Calculated properties

r²SCAN predicts that the (21-31) surface of CaAu2Zn3 (P6/mmm) has a work function of 3.97 eV.